Task: estimate the r²SCAN result for ZnAu (R-3m) (4 + 4 superlattice).
Answer: phonon-limited in-plane resistivity ρ_ab at 300 K 8.531 uOhm cm, c-axis ρ_e-ph at 300 K 14.83 uOhm cm, λ_ep 0.643 and electronic mean free path ℓ at 300 K 10.57 nm
When ZnAu (Pm-3m) is measured, the resistivity is 7.9 μΩ cm (298 K).

Q: What does GGA-PBEsol give for rhombohedral BaPd2Si (R-3m, No. 166) (on the lattice of BaPd2Ga)?
A: The phonon-limited in-plane resistivity ρ_ab at 300 K is 13.10 uOhm cm, the c-axis ρ_e-ph at 300 K is 174.2 uOhm cm, the λ_ep is 0.493 and the electronic mean free path ℓ at 300 K is 6.241 nm.